First-principles data

Within PBEsol+DMFT, Ir₄FeSr₂Ge₃ [P-4m2] (+1.5% axial strain along [110] at fixed cross-section) is found to have a largest paramagnetic-state d-shell local moment at long times of 2.517 μ_B and an instantaneous d-shell moment (maximum over sites) of 2.747 μ_B. niobium diphosphide [C2/m] (biaxially strained by +1% in the (001) plane) was studied in optB88-vdW, where its strain energy equals 2.871 meV per atom and its average in-plane stress (tensile positive) equals 2.846 GPa. Within PET-OMAD-S (machine-learned potential), Au₄PdCa₅ [P4/mmm] is found to have a B0 of 56 GPa. CsGaSe2 [Immm] (at 8 GPa) was studied in TPSSh, where its lowest photon energy hν with α ≥ 10 μm⁻¹ equals 3.801 eV, its reflectivity at 589 nm equals 17.95 %, its index of refraction at 589 nm equals 2.470, its optical constant k at λ = 589 nm equals 0.000, its index of refraction at 193 nm equals 2.633 and its optical constant k at λ = 193 nm equals 1.828.